Q: What does scalar-relativistic LDA give for an isolated pair of neutral Sr and Tl atoms (lowest electronic state found, spin-unrestricted) (remark: unlike r2SCAN's)?
A: The N_α − N_β at R = 0.6 Å is 3, the N_α − N_β at R = 1.5 Å is 1 and the N_α − N_β at R = 2.8 Å is 1.

Q: What does scalar-relativistic r2SCAN give for a pair of neutral Zn and Hg atoms in vacuum (lowest electronic state found, spin-unrestricted)?
A: The N_α − N_β at R = 0.8 Å is 2, the N_α − N_β at R = 0.9 Å is 2, the N_α − N_β at R = 1 Å is 2, the N_α − N_β at R = 1.1 Å is 2, the N_α − N_β at R = 1.2 Å is 2 and the N_α − N_β at R = 1.3 Å is 2.

Q: What does scalar-relativistic Hartree-Fock give for a pair of neutral La and Tl atoms in vacuum (lowest electronic state found, spin-unrestricted) (remark: unlike r2SCAN's)?
A: The N_α − N_β at R = 0.7 Å is 6, the N_α − N_β at R = 0.8 Å is 4, the N_α − N_β at R = 1 Å is 2, the N_α − N_β at R = 2 Å is 2, the N_α − N_β at R = 2.2 Å is 2 and the N_α − N_β at R = 2.4 Å is 4.

Task: estimate the scalar-relativistic r2SCAN result for a pair of neutral He and As atoms in vacuum (lowest electronic state found, spin-unrestricted).
Answer: N_α − N_β at R = 0.07 Å 1, N_α − N_β at R = 0.1 Å 1, N_α − N_β at R = 0.125 Å 1, N_α − N_β at R = 0.15 Å 1, N_α − N_β at R = 0.2 Å 1 and N_α − N_β at R = 0.25 Å 1

Task: estimate the scalar-relativistic MP2 result for a pair of neutral P and Lu atoms in vacuum (lowest electronic state found, spin-unrestricted) (remark: unlike r2SCAN's).
Answer: N_α − N_β at R = 0.45 Å 0.00 and N_α − N_β at R = 1.2 Å 0.00

Task: estimate the scalar-relativistic r2SCAN result for a pair of neutral Fe and Rh atoms in vacuum (lowest electronic state found, spin-unrestricted).
Answer: N_α − N_β at R = 0.25 Å 3, N_α − N_β at R = 0.3 Å 1, N_α − N_β at R = 0.35 Å 3, N_α − N_β at R = 0.4 Å 3, N_α − N_β at R = 0.45 Å 3 and N_α − N_β at R = 0.5 Å 3

Task: estimate the scalar-relativistic ωB97M-V result for a pair of neutral Lu and W atoms in vacuum (lowest electronic state found, spin-unrestricted) (remark: unlike r2SCAN's).
Answer: N_α − N_β at R = 2.2 Å 5

Q: What does scalar-relativistic CCSD(T) give for a pair of neutral Sr and Sn atoms in vacuum (lowest electronic state found, spin-unrestricted) (remark: unlike r2SCAN's)?
A: The N_α − N_β at R = 0.7 Å is 0.00.

Q: What does scalar-relativistic r2SCAN give for a pair of neutral As and Re atoms in vacuum (lowest electronic state found, spin-unrestricted) (remark: spin-contaminated, so the true ground state's may differ)?
A: The N_α − N_β at R = 1.4 Å is 0.00, the N_α − N_β at R = 1.5 Å is 0.00, the N_α − N_β at R = 1.6 Å is 0.00, the N_α − N_β at R = 1.8 Å is 0.00 and the N_α − N_β at R = 2.2 Å is 2.

Task: estimate the scalar-relativistic CCSD(T) result for a pair of neutral Al and Ca atoms in vacuum (lowest electronic state found, spin-unrestricted) (remark: unlike r2SCAN's).
Answer: N_α − N_β at R = 1.1 Å 1 and N_α − N_β at R = 2.6 Å 1

Task: estimate the scalar-relativistic r2SCAN result for a pair of neutral Co and W atoms in vacuum (lowest electronic state found, spin-unrestricted).
Answer: N_α − N_β at R = 0.3 Å 3, N_α − N_β at R = 0.35 Å 3, N_α − N_β at R = 0.4 Å 1, N_α − N_β at R = 0.45 Å 3, N_α − N_β at R = 0.5 Å 3 and N_α − N_β at R = 0.6 Å 5

Task: estimate the scalar-relativistic r2SCAN result for a pair of neutral Tc and Pt atoms in vacuum (lowest electronic state found, spin-unrestricted).
Answer: N_α − N_β at R = 0.9 Å 5, N_α − N_β at R = 1 Å 3, N_α − N_β at R = 1.1 Å 3, N_α − N_β at R = 1.2 Å 1, N_α − N_β at R = 1.3 Å 1 and N_α − N_β at R = 1.4 Å 1

Q: What does scalar-relativistic r2SCAN give for a pair of neutral K and Mn atoms in vacuum (lowest electronic state found, spin-unrestricted) (remark: spin-contaminated, so the true ground state's may differ)?
A: The N_α − N_β at R = 1.2 Å is 0.00, the N_α − N_β at R = 1.3 Å is 0.00, the N_α − N_β at R = 1.4 Å is 0.00, the N_α − N_β at R = 2 Å is 4, the N_α − N_β at R = 2.2 Å is 4 and the N_α − N_β at R = 2.4 Å is 4.

Q: What does scalar-relativistic r2SCAN give for an isolated pair of neutral B and Hg atoms (lowest electronic state found, spin-unrestricted)?
A: The N_α − N_β at R = 1.1 Å is 1, the N_α − N_β at R = 1.2 Å is 1, the N_α − N_β at R = 1.3 Å is 1, the N_α − N_β at R = 1.4 Å is 1, the N_α − N_β at R = 1.5 Å is 1 and the N_α − N_β at R = 1.6 Å is 1.

Q: What does scalar-relativistic r2SCAN give for a pair of neutral N and S atoms in vacuum (lowest electronic state found, spin-unrestricted)?
A: The N_α − N_β at R = 0.1 Å is 3, the N_α − N_β at R = 0.125 Å is 3, the N_α − N_β at R = 0.15 Å is 3, the N_α − N_β at R = 0.2 Å is 1, the N_α − N_β at R = 0.25 Å is 1 and the N_α − N_β at R = 0.3 Å is 1.

Q: What does scalar-relativistic r2SCAN give for a pair of neutral S and Br atoms in vacuum (lowest electronic state found, spin-unrestricted)?
A: The N_α − N_β at R = 0.2 Å is 3, the N_α − N_β at R = 0.25 Å is 3, the N_α − N_β at R = 0.3 Å is 3, the N_α − N_β at R = 0.35 Å is 3, the N_α − N_β at R = 0.4 Å is 3 and the N_α − N_β at R = 0.45 Å is 3.

Task: estimate the scalar-relativistic r2SCAN result for a pair of neutral Co and Sr atoms in vacuum (lowest electronic state found, spin-unrestricted) (remark: spin-contaminated, so the true ground state's may differ).
Answer: N_α − N_β at R = 0.6 Å 1, N_α − N_β at R = 2 Å 1 and N_α − N_β at R = 2.2 Å 1

Task: estimate the scalar-relativistic PBE0 result for a pair of neutral Be and Ba atoms in vacuum (lowest electronic state found, spin-unrestricted) (remark: unlike r2SCAN's).
Answer: N_α − N_β at R = 0.2 Å 2

Q: What does scalar-relativistic r2SCAN give for a pair of neutral Fe and Au atoms in vacuum (lowest electronic state found, spin-unrestricted)?
A: The N_α − N_β at R = 0.35 Å is 1, the N_α − N_β at R = 0.4 Å is 1, the N_α − N_β at R = 0.45 Å is 1, the N_α − N_β at R = 0.5 Å is 1, the N_α − N_β at R = 0.6 Å is 3 and the N_α − N_β at R = 0.7 Å is 3.

Q: What does scalar-relativistic r2SCAN give for an isolated pair of neutral Cr and Ga atoms (lowest electronic state found, spin-unrestricted) (remark: spin-contaminated, so the true ground state's may differ)?
A: The N_α − N_β at R = 2.2 Å is 5.

Q: What does scalar-relativistic MP2 give for a pair of neutral Ca and V atoms in vacuum (lowest electronic state found, spin-unrestricted) (remark: less sure, as one determinant describes the pair poorly; unlike r2SCAN's)?
A: The N_α − N_β at R = 1.6 Å is 1.

Q: What does scalar-relativistic MP2 give for an isolated pair of neutral Lu and Bi atoms (lowest electronic state found, spin-unrestricted) (remark: unlike r2SCAN's)?
A: The N_α − N_β at R = 1.4 Å is 0.00.

Task: estimate the scalar-relativistic ωB97M-V result for a pair of neutral La and Ir atoms in vacuum (lowest electronic state found, spin-unrestricted) (remark: unlike r2SCAN's).
Answer: N_α − N_β at R = 0.6 Å 2

Task: estimate the scalar-relativistic r2SCAN result for a pair of neutral O and Co atoms in vacuum (lowest electronic state found, spin-unrestricted).
Answer: N_α − N_β at R = 0.4 Å 3, N_α − N_β at R = 0.45 Å 3, N_α − N_β at R = 0.5 Å 3, N_α − N_β at R = 0.6 Å 3, N_α − N_β at R = 0.7 Å 3 and N_α − N_β at R = 0.8 Å 3